DFT results

crystal & space group & system & method & remark & ballistic conductance (Fermi level shifted by -0.2 eV) [G₀] & ballistic conductance (Fermi level shifted by -0.1 eV) [G₀] & ballistic conductance (Fermi level shifted by +0.1 eV) [G₀] & ballistic conductance (Fermi level shifted by +0.2 eV) [G₀] \\
\hline
orthorhombic HfSi$_{2}$ & Cmcm & free-standing 0.58 nm diameter [100] nanowire, 6 atoms/cell, cell formula Hf$_{2}$Si$_{4}$, 300 K, I ∥ wire axis & PBEsol on rescaled r2SCAN geometries & not checked against measurements & 4.69 & 3.85 & 2.82 & 2.17 \\